Calculated properties

monoclinic HfO₂, complex formed by Y on the Hf site and In on the Hf site, charge -1, spin 1/2, about C1 symmetry, nucleus: O with 4 Hf at 2.14 to 2.26 Å, 2.69 Å from the atom with the most spin / HSE06 (remark: this charge is never the stable one) / ¹⁷O principal hyperfine coupling constant (smallest in magnitude): 0.18 MHz / ¹⁷O HFC principal value A_ii (second largest in magnitude): 0.26 MHz / largest-magnitude principal value of the ¹⁷O hyperfine tensor: -14.1 MHz / core-polarization contribution to the ¹⁷O isotropic hyperfine coupling constant: 3.69 MHz